First-principles data

Q: What does r2SCAN+rVV10 give for monoclinic RbLiNpBr₅ in C2/c?
A: The volume is 35.3 Å^3/atom.

Task: estimate the r²SCAN result for Co2Rh in C2/m.
Answer: volume 12.1 Å^3/atom

Q: What does r2SCAN+rVV10 give for AgIr4Te8 in F-43m?
A: The volume is 26.5 Å^3/atom.

Task: estimate the r2SCAN+U result for rhombohedral CdMn₂TiO₆ in R3.
Answer: volume 11.0 Å^3/atom